Calculated properties

* Sr2PdAl (11-20) (R3m), 4.4 Å film: HSE03 work function Φ 2.81 eV
* WPd3 (100) (Pmmn), 9.0 Å film: rev-vdW-DF2 (remark: doubtful: it includes the strain energy of another functional's geometry) surface energy 2.27 J/m²
* La3YSb4 (Cmmm), Sc substituting for Y, 1 in 4: rev-vdW-DF2 density of states within about 0.4 eV of the Fermi energy 0.188 states/eV per atom
* Ti3CoS6 (11-20) (R-3), 8.6 Å film: SevenNet-0 (machine-learned potential) surface energy 0.52 J/m²
* L12 TaCo3 (Pm-3m), (311) surface, 5.4 Å film: GGA-PBEsol mean NN distance 2.413 angstrom, height difference between the highest and lowest nuclei in the film 4.183 angstrom, min. internuclear distance 2.366 angstrom
* 2H-ScCuO2 (P63/mmc), Si substituting for O, 6.25% Si: r2SCAN meta-GGA mean separation between the doped site and its nearest neighbour (NN) 2.247 angstrom, relative change in volume per atom 0.637 %
* ordered Sr4Te1.5Se1.5 (C2/m): PET-OMAD-S (machine-learned potential) bulk modulus K 26 GPa
* InAlNSb (11-20) (P3m1), 7.8 Å film: r2SCAN meta-GGA conduction band minimum below the vacuum level 4.61 eV
* CrRuFeGe (R3m), neutral ruthenium vacancy defect, 32-atom cell: TM (remark: doubtful: the moment doesn't fit the electron count, so bands are partly filled on this k-mesh) net μ_spin per cell 0.605 Bohr magnetons, maximum atom-resolved spin moment 1.998 Bohr magnetons
* TaWMo2, (010) film, about 9 Å thick (on the ordered crystal's own axes), with Ru for the outermost Mo: GGA-PBEsol mean NN distance 2.659 angstrom, vertical height h between the lowest and highest atoms 6.827 angstrom, minimum distance d_min from a substitution site to any atom in the rest of the slab 2.585 angstrom
* SrAgAl6 (P4/mmm), zinc incorporated on the silver sublattice, 1 in 4: HSE06 hybrid DFT density of states within about 0.4 eV of the Fermi energy 0.239 states/eV per atom
* Hf2S (P63/mmc), Pd substituting for Hf, 2.08% Pd: r2SCAN meta-GGA density of states within about 0.4 eV of the Fermi energy 0.380 states/eV per atom
* ordered Ta0.8Nb0.2 (001) (I4/m), 11.5 Å film: rev-vdW-DF2 work function Φ 3.92 eV
* InGa5P3As3 (Pmm2): r2SCAN meta-GGA a 3.980 angstrom, unit cell dimension b 11.95 angstrom, unit-cell parameter c 5.636 angstrom
* NbMo4 (100) (I4/m), 7.1 Å film: GGA-PBEsol density of states within about 0.2 eV of the Fermi energy 1.050 states/eV per atom
* ζ-Cu10Sn3 (P6_3/m): GGA-PBEsol ΔHf -0.02 eV atom⁻¹
* Sc3Ir2Cu (100) (Cmmm), 4.6 Å film: HSE06 hybrid DFT computed E_gap 0.00 eV
* palladium(IV) fluoride (100) (Fdd2), 6.9 Å film: r2SCAN meta-GGA (remark: doubtful: it includes the strain energy of another functional's geometry) surface energy 1.07 J/m²
* Cs2SiH6 (Fm-3m), (110) surface, 11.8 Å film: HISS+SOC computed E_gap 3.71 eV
* ZrNbTi6Si8 (P2/m), neutral titanium vacancy defect (site 1 of 4), 32-atom cell, from the pure elements: GGA-PBEsol energy of formation 2.03 eV
* Ca3TaN3 (001) (Cmcm), 5.1 Å film: N12 ionisation energy 2.90 eV
* Ni3Cu3S8 (R-3m), neutral copper antisite on the nickel site, 28-atom cell: r2SCAN meta-GGA density of states within about 0.4 eV of the Fermi energy 0.636 states/eV per atom
* platinum monosilicide (110) (I4/mcm), 11.6 Å film: r2SCAN meta-GGA mean NN distance 2.394 angstrom, height difference between the highest and lowest nuclei in the film 9.566 angstrom, min. internuclear distance 2.378 angstrom
* Pt2Cu2Al (R-3m), neutral Cu-on-Al antisite, 35-atom cell: MS-B86bl density of states within about 0.4 eV of the Fermi energy 0.551 states/eV per atom